{"compound": "KLaBr4", "space_group": "P4/mmm, tetragonal", "method": "PET-MAD-S 1.6 (machine-learned potential)", "volume [Å³/atom]": 34}
{"compound": "ZnHg2S2Se", "space_group": "C2", "method": "rev-vdW-DF2", "volume [Å³/atom]": 23}